DFT results

Calculations on the neutral Va_{Pd} defect (11-fold site) in tetragonal YPd5Si in #123 (28-atom supercell, referenced to the pure elements) with r2SCAN-L (remark: doubtful: it includes the strain energy of another functional's geometry) yield a formation energy of 1.73 eV.

With r²SCAN, we obtain for the neutral Va_{Ti} defect (next to 12 Fe, 1 Pt and 3 Ti) in trigonal Ti3Fe8Pt in #156 (36-atom supercell, referenced to the pure elements) (remark: doubtful) a formation energy of 3.85 eV.

Calculations on a neutral Al vacancy in La2AlSi in Pmc21 (32-atom cell, from the pure elements) with PET-MAD-S 1.6 (machine-learned potential) yield a formation energy of 1.53 eV.

With LAK, we obtain for the neutral Va_{Sn} defect (7-fold site) in rhombohedral Pt3Sn4 in #166 (28-atom cell, Sn-rich growth conditions) (remark: doubtful: it includes the strain energy of another functional's geometry) a formation energy of 0.18 eV.

Calculations on the neutral Va_{Ru} defect in tetragonal SrRuAgP in #129 (32-atom supercell, referenced to the pure elements) with LAK (remark: doubtful: it includes the strain energy of another functional's geometry) yield a formation energy of 2.08 eV.

Calculations on the neutral Ba_{i} defect in hexagonal Ba5Ga5Sn in #187 (33-atom supercell, referenced to the pure elements) with PBEsol yield a formation energy of 2.03 eV.

With MS1, we obtain for a neutral Ta vacancy (next to 8 Ta) in Ta3W in P4/mmm (32-atom cell, W-rich) (remark: doubtful: it includes the strain energy of another functional's geometry) a formation energy of 3.00 eV.

With LDA, we obtain for the neutral Va_{O} defect (site 3 of 4) in orthorhombic ordered Mg0.5Zn0.5O in #65 (24-atom supercell, referenced to the pure elements) (remark: doubtful: it includes the strain energy of another functional's geometry) a formation energy of 5.39 eV.

Calculations on the neutral Va_{Mo} defect in tetragonal MoPt6Pd in #123 (32-atom supercell, referenced to the pure elements) with MS-PBEl (remark: doubtful: it includes the strain energy of another functional's geometry) yield a formation energy of 1.92 eV.

Calculations on the neutral N_{i} defect in trigonal TaNb6MoC4 in #156 (48-atom supercell, referenced to the pure elements) with r²SCAN yield a formation energy of -2.33 eV.

Calculations on the neutral N_{i} defect in tetragonal MoCo8 in #139 (27-atom cell, Co-rich growth conditions) with BLYP (remark: doubtful: it includes the strain energy of another functional's geometry) yield a formation energy of 0.16 eV.

Calculations on the neutral Al_{Pt} defect in tetragonal RhPtNiAl3 in #99 (24-atom supercell, referenced to the pure elements) with MACE-MPA-0 (machine-learned potential) yield a formation energy of 2.16 eV.

With PBEsol, we obtain for the neutral Va_{Al} defect in tetragonal Zn3Al in #123 (32-atom cell, Al-rich growth conditions) (remark: doubtful) a formation energy of 0.34 eV.

Calculations on the neutral Va_{B} defect in monoclinic Ba2SrPt7B2 in #12 (36-atom supercell, referenced to the pure elements) with MACE-MPA-0 (machine-learned potential) yield a formation energy of 1.01 eV.

Calculations on a neutral Nb vacancy (next to 6 Se) in NbWS2Se2 in P3m1 (48-atom cell, from the pure elements) with optB88-vdW yield a formation energy of 3.61 eV.

With r²SCAN, we obtain for the neutral Va_{O} defect (2-fold site) in trigonal CsFeS2O8 in #147 (36-atom supercell, referenced to the pure elements) (remark: not the ground state) a formation energy of 2.94 eV.